Simulation summary

At the DFT-LDA level, α-cristobalite SiO2 (external pressure of 3 GPa) shows a calculated band gap of 5.83 eV. When SiO2 (amorphous, fused silica) at ambient pressure is measured, the band gap is 8.9 eV. According to DFT-LDA, trigonal Nb1 Re2 (#164) (remark: doubtful) has a mean Fermi velocity of 6.204 10⁵ m/s.